Computed values

Task: estimate the transition-state theory on optB88-vdW//r2SCAN+rVV10 result for HfCl4 adsorbed on α-cristobalite SiO2(101) with 4.9 single silanols per nm² (1.63 nm² cell, gas at 10 Pa) (remark: not checked against measurements).
Answer: base-10 logarithm of the equilibrium fractional coverage of the intact adsorbate at 250 °C, without reactions -3.8

Task: estimate the transition-state theory on r2SCAN+rVV10 result for tris(acetylacetonato)ruthenium adsorbed on a full inhibitor layer of acetic acid (bound by AcOH + NH2* → C2H3O2* + NH3; 4.3 per nm²), less one molecule per cell, on amorphous Si3N4 with 4.3 NH2 and 4.3 NH per nm² (1.16 nm² cell, gas at 10 Pa) (remark: not checked against measurements; one patch of a glass that a learned potential made; the slab has a lower form; with estimated vibrations).
Answer: base-10 logarithm of the equilibrium fractional coverage of the intact adsorbate at 250 °C, without reactions -5.0